DFT (r2SCAN) gives F segregated at the Σ3 (112)[1-10] symmetric tilt grain boundary in fcc Al (one solute per 0.78 nm² of boundary area) (remark: not checked against measurements) a free-surface segregation energy from its most stable form, off the lattice sites beside an empty Al site, in bulk Al (negative if bound) (solute at its most stable site on either fracture surface) of -1.99 eV.